| Crystal | Space group | Case | Functional | Remark | Result |
|---|---|---|---|---|---|
| Ba,W-codoped polar orthorhombic HfO2 (Pca2₁) with 3.12% Ba and 3.12% W on the cation sites | - | zero stress, single Hf30BaWO64 SQS, lowest-energy unconstrained switching path found, 32 f.u. reversed | r2SCAN+rVV10 | not checked against measurements | activation barrier for ferroelectric switching 45.3 meV per formula unit |
| zircon-type HfSiO4 | - | Si_Hf-Si_Hf associate, charge +3, spin 3/2, about C1 symmetry, nucleus: Si with 4 O at 1.60 to 1.71 Å, part of the defect, 7.06 Å from the atom with the most spin | r2SCAN on HSE06 geometries | the isotropic part lacks core polarization | isotropic ²⁹Si hyperfine parameter A_iso 0.13 MHz; A_dip(²⁹Si) (A∥ = A_iso + 2A_dip) -0.07 MHz |
| indium gallium oxide (amorphous, 2 In per 1 Ga) | - | In atom (bonded to 5 O; 2.90 Å from the defect) at interstitial H (charge -1; as a hydroxyl; nearest metals Ga at 2.5 Å, In at 2.5 Å, In at 2.9 Å, In at 2.9 Å and Ga at 2.9 Å) | HSE06 on r2SCAN geometries | such values missed their lab check, which had only other elements; a learned potential made the glass; metals trap two of the electrons, and in HSE06 such forms are almost never as stable as charge +1; includes a lasting rearrangement of the glass | QCC C_Q for In-115 -156 MHz |
| O vacancy defect near the interface of an amorphous SiO2 film with a β-Ga2O3(010) substrate | - | 1.5 Å from interface 1 in a-SiO2, coordinated by 2 Si | HSE06 | one site in one model; includes a wider rearrangement of the stack; this method missed its lab check; includes rebonding | mass-weighted atomic displacement on charge capture or emission, ΔQ (+2/0) 20.7 amu^½ Å |
| vacant O site with H introduced at the defect near the boundary between HfO2 and (001)-oriented Si | - | d = 6.5 Å from interface 1 (upper Si(001)/a-HfO2 interface) into amorphous HfO2 | HISS | one site in one model; one charge is only metastable; the passivant doesn't stay bonded at the defect; its depth differs with its charge; the same calculation in HSE06 missed its lab check | (+2/+1) charge transition level above the Si VBM -0.84 eV |
| reaction Al(CH3CH(CH2)CH3)2(Cp)* → Al(CH3CH(CH2)CH3)(Cp)* + CH3CH(CH2)CH3* on Al-terminated D023-ZrAl3(110) | - | - | rev-vdW-DF2 | this method puts whole depositions too far uphill | ΔE_rxn (species adsorbed separately) -0.47 eV |
| diffusion of the pair of substitutional S and a vacancy on Si sites along the (112)[1-10] symmetric tilt grain boundary in C11b WSi2 | - | - | r2SCAN | not checked against measurements | barrier height for diffusive migration along [1-10] 2.32 eV; barrier height for diffusive migration along [11-1] 3.21 eV; lowest-direction migration energy relative to bulk 1.04 eV; migration barrier in the easiest direction minus the bulk's, plus the segregation energy -1.18 eV |
| amorphous mixed oxide of indium, gallium and zinc in the atomic proportions 1:2:1 | - | In atom (neighbours O at 2.14, 2.15, 2.19 and 2.25 Å; H at 1.76 Å; nearest metal Ga at 3.22 Å; 1.76 Å from the defect) at an O vacancy holding one H (charge -1; as H on metal; the missing O was bonded to 1 In, 1 Ga and 1 Zn; nearest metals Zn at 1.7 Å, Ga at 1.9 Å, In at 2.6 Å, Ga at 3.0 Å and Ga at 3.4 Å) | HSE06 ΔSCF on r2SCAN geometries | not checked against measurements; a learned potential made the glass; it may ionize in a larger cell; metals trap two of the electrons, and in HSE06 such forms are almost never as stable as charge +1; without the cell's charged background, about 0.2 eV higher per unit of positive charge | In 3d chemical shift in binding energy, referenced to the average of all In sites in the defect-free film -0.15 eV |
| reaction Si2Cl6* → SiCl2SiCl3* + Cl* on Si-terminated PtSi(011) (axes b < a < c) precovered with 3.8 CH2CHCH2 per nm² | - | slab area 1.58 × 10⁻¹⁴ cm² per cell | harmonic transition-state theory on optB88-vdW//rev-vdW-DF2 | the same calculation in rev-vdW-DF2 missed its lab check on clean surfaces' barriers; the barrier may be too high, as the path starts above the reactants' lowest state; the barrier may be too low, as DFT didn't follow the whole path; may be too fast, as any rise to the separated fragments isn't counted | log10(kf/s⁻¹) at 200 °C 1.7; log10(kf/s⁻¹) at 300 °C 3.7; log10(kf/s⁻¹) at 400 °C 5.1; log10(reaction probability per collision from the gas) at 300 °C, site blocking by the layer ignored -6.2 |
| amorphous Al2O3 surface carrying 7.2 × 10¹⁴ OH/cm² | - | band of the O-H stretch of hydrogen-bonded OH bonded to two Al (the higher in wavenumber of 2 such; one mode per cell) at the reacting site after the step O-H* + HfCl4 → O-HfCl3* + HCl, computational cell 1.1 nm² in area | PBEsol | not checked against measurements; one small patch, and a learned potential made the glass; other bonds also changed, which the equation doesn't show; the product may have lower forms | IR intensity per cell with the field normal to the surface 84 km/mol |
| glassy GeS2 | - | one Xe atom, closest guest–host pair Xe···S at 3.29 Å, in one cell's bottleneck centred 1.48 Å from the nearest atom of the glass without the guest | transition-state theory on r2SCAN+rVV10 | not checked against measurements; a learned potential made the glass; the barrier is only a lower bound for its path; the top is approximate, as no saddle converged; uncertain by an order of magnitude or more; a real film may be far more permeable | common logarithm of that cell's permeation coefficient in mol/(m s Pa) for a dilute gas at 25 °C -34.9; common logarithm of that cell's permeation coefficient in mol/(m s Pa) for a dilute gas at 200 °C -27.3; common logarithm of that cell's permeation coefficient in mol/(m s Pa) for a dilute gas at 400 °C -23.4 |
| interstitial N2 in amorphous In-Zn-O (In:Zn = 5:1) | - | averaged over sites bordering voids | HISS + transition-state theory with r2SCAN prefactors | a learned potential made the glass; not checked against measurements; a lower hop is often missed; one hop doesn't show how mobile it is | log10 of the lowest-energy-barrier N2 hop rate per second at 100 °C (charge 0) -11.4; log10 of the lowest-energy-barrier N2 hop rate per second at 250 °C (charge 0) -4.6; log10 of the lowest-energy-barrier N2 hop rate per second at 400 °C (charge 0) -0.8 |
| α-quartz SiO2 | P3221 | Ge on Si's site next to interstitial Na, charge 0, spin 1/2, about C1 symmetry, nucleus: O with 1 Si at 1.60 Å, 1 Ge at 1.84 Å and 1 Na at 2.34 Å, 1.84 Å from the atom with the most spin | HSE06 | this charge is never the stable one | p-orbital spin population in the atom's PAW sphere 0.018 electrons |
| isolated Fe adatom on Ta(110) | - | - | r2SCAN+rVV10 | this method missed its lab check on metal adatoms; functionals disagree on its spin | Ead, free-atom reference (negative for exothermic adsorption) -4.385 eV |
| polar orthorhombic (Pca21) ZrO2 with Y on 6.25% of the cation sites and Cl on 3.12% of the anion sites | - | stress-free, one quasi-random Zr30Y2O62Cl2 cell, single domain, axis 1 the long one and 3 along the polarization as counted from fluorite | LDA | not checked against measurements | piezoelectric coefficient d33 -4.9 pm/V; piezoelectric coefficient d31 -0.3 pm/V; piezoelectric coefficient d32 -3.5 pm/V; piezoelectric coefficient d15 -2.0 pm/V; piezoelectric coefficient d24 8.8 pm/V; piezoelectric strain coefficient d33,f of a laterally clamped film, along c -6.22 pm/V |
| sinoite (Si2N2O) | - | Mn_Si defect, charge -2, spin 5/2, about C1 symmetry, nucleus: N with 2 Si at 1.64 Å and 1 Mn at 2.02 Å, 2.02 Å from the atom with the most spin | PBEsol on HSE06 geometries | - | isotropic hyperfine parameter A_iso of ¹⁴N 1.42 MHz; ¹⁴N anisotropic hyperfine constant b (A∥ = a + 2b) 0.46 MHz; quadrupolar coupling constant CQ for nitrogen-14 1.10 MHz; net spin within the atom's Voronoi cell 0.097 electrons |